First-principles data

Task: estimate the r2SCAN result for the (0001) surface of β-Sn3N4 (P63/m) (8.6 Å thick) (remark: doubtful: it includes the strain energy of another functional's geometry).
Answer: surface energy 1.84 J m-2

Task: estimate the PBE+D3(BJ) result for the Ga_Mg defect in MgAl2SiO6 (P-3m1) (sublattice concentration 1/4).
Answer: length of lattice vector a 2.948 Å, unit-cell parameter c 13.48 Å, average bond length at the dopant site (6 nearest neighbors) 2.001 Å and atomic volume change ΔΩ/Ω0 -0.204 %

Task: estimate the HSE03 result for the (001) surface of periclase (MgO) (6.3 Å thick).
Answer: VBM depth below vacuum 6.16 eV
Experiment gives MgO (Fm-3m) an ionisation energy of 6.7 eV (MIES).

Task: estimate the WC result for the (11-20) surface of SrGa2H2 (P-3m1) (4.4 Å thick).
Answer: electron affinity χ 3.02 eV

Task: estimate the PBE result for the (100) surface of WTaO4 (P-421m) (5.0 Å film).
Answer: electronic density of states near the Fermi level (within about 0.2 eV) 0.415 states/eV per atom

Task: estimate the PBEsol result for the (010) surface of ordered Ga0.6Al0.4As (Cm) (4.0 Å thick).
Answer: mean nearest-neighbor separation 2.407 Å, separation of the film's two opposite outermost atomic planes 2.551 Å and smallest interatomic separation 2.400 Å

Q: What does SevenNet-0 (machine-learned potential) give for Ti3CrN4 (C2/m)?
A: The formation enthalpy is -1.43 eV/atom.

Q: What does PET-OMat-S (machine-learned potential) give for Au2CuSn3 (P-31m)?
A: The second-order elastic constant C44 is 25.35 GPa and the polycrystalline Poisson's ratio ν (Hill average) is 0.366.

Task: estimate the PBE result for the (100) surface of CuNiAl (I4mm) (7.4 Å thick).
Answer: surface energy 1.84 J m-2

Task: estimate the r2SCAN result for the (11-20) surface of WAlN2 (P3m1) (7.4 Å thick) (remark: doubtful: it includes the strain energy of another functional's geometry).
Answer: surface energy 1.38 J m-2

Task: estimate the PBEsol result for the S_Te defect in MnTe (Cmcm) (sublattice concentration 1/16).
Answer: substitution energy -0.76 eV

Q: What does MACE-MPA-0 (machine-learned potential) give for the neutral B_i defect in hexagonal V2N (27-atom supercell, N-rich conditions)?
A: The E_form is 0.71 eV.

Q: What does PBE+D3(BJ) give for the Ta_Hf defect in ordered Hf0.5Zr0.5S1.5Te0.5 (P3m1) (sublattice concentration 1/4)?
A: The substitution energy is 2.17 eV.

Task: estimate the PBE result for the neutral V_Br defect in BaClBr (P4/nmm) (cell size N_atoms = 24).
Answer: M_tot per cell 1 Bohr magnetons and largest atomic spin magnetic moment 0.031 Bohr magnetons

Q: What does PBEsol give for the Sb_Ge defect (next to 3 Sn and 3 Zr) in ordered ZrGe0.75Sn0.25 (P3m1) ((0001) biaxial strain ε∥ = +2.4% (ordered-cell indexing), 8.33% Sb)?
A: The electronic density of states near the Fermi level (within about 0.4 eV) is 0.747 states/eV per atom.

Q: What does PBEsol give for the (100) surface of MgTaNbO6 (P-421m) (4.7 Å thick)?
A: The mean nearest-neighbor separation is 1.875 Å, the separation of the film's two opposite outermost atomic planes is 4.428 Å and the smallest interatomic separation is 1.792 Å.

Task: estimate the PBEsol result for the (010) surface of La2ScInO6 (P21/c) (11.7 Å thick).
Answer: electron affinity χ 2.83 eV

Q: What does MACE-MPA-0+D3(BJ) (machine-learned potential) give for BiSb3SeTe5 (Cm) (remark: without LO-TO splitting)?
A: The top zone-centre optical mode is 174 1/cm.

Task: estimate the PBE result for the (100) surface of PdNiSi2 (Pmn21) (10.2 Å thick).
Answer: electron work function 4.65 eV

Q: What does rVV10 give for a two-dimensional structure of NiBr2 (R-3m) (1-layer-thick film)?
A: The formation enthalpy is -0.59 eV/atom.

Q: What does PBE give for ordered Mn2RuSi0.5Ge0.5 (P-4m2) (remark: doubtful)?
A: The net magnetization is 0.50 μB/atom.

Q: What does PW91 give for the neutral V_Y defect in YSc2InN4 (I-4m2) (cell size N_atoms = 32) (remark: doubtful: the moment doesn't fit the electron count, so bands are partly filled on this k-mesh)?
A: The M_tot per cell is 1.245 Bohr magnetons and the largest atomic spin magnetic moment is 0.167 Bohr magnetons.

Q: What does GFN1-xTB (tight binding) give for NbMoSSe3 (P3m1) (remark: doubtful: it relaxed to a cell whose proportions differ from the given one's by over 8%)?
A: The electronic density of states near the Fermi level (within about 0.4 eV) is 0.514 states/eV per atom.

Task: estimate the PBE result for the (010) surface of ordered Ga1.5Al0.5NP (Cm) (8.8 Å thick).
Answer: electron affinity χ 3.92 eV